Q: What does PET-OMAD-S (machine-learned potential) give for orthorhombic W<sub>3</sub>SiC in Cmcm, #63?
A: The average volume per atom is 13.0 Å3/atom.

Q: What does DFT (PBEsol) give for rhombohedral COS in R3m, #160 (remark: doubtful: it includes the strain energy of another functional's geometry)?
A: The heat of formation is -0.44 eV atom⁻¹.

Task: estimate the DFT (PBEsol) result for cubic perovskite KZnF<sub>3</sub> (-1.2% biaxial strain in the (110) plane) (remark: doubtful).
Answer: harmonic mean of the directional hole effective masses 1.109 m0

Task: estimate the LAK result for tetragonal SrAgO<sub>2</sub> in P4/mmm, #123.
Answer: computed band gap 0.00 eV

Q: What does DFT-LDA give for Ni3Pd2Cu in P-3m1 (at 3 GPa)?
A: The average DOS within approximately ±0.2 eV of the Fermi level is 1.525 states/eV per atom, the spin polarization near the Fermi level is -69.87 % and the largest on-site spin moment is 0.792 μ_B.

Q: What does HSE06+D3(BJ) give for C13H10N4O5 in C2 (at 1.5 GPa)?
A: The computed direct band gap is 2.813 eV.

Task: estimate the DFT-LDA result for orthorhombic Ti<sub>4</sub>CdAg in Pmmn, #59.
Answer: average DOS within approximately ±0.4 eV of the Fermi level 0.864 states/eV per atom

Task: estimate the MACE-MPA-0 (machine-learned potential) result for orthorhombic Ba<sub>4</sub>AsI<sub>5</sub> in Immm, #71.
Answer: min. optical phonon freq. at Γ (imag. as negative) 15.89 1/cm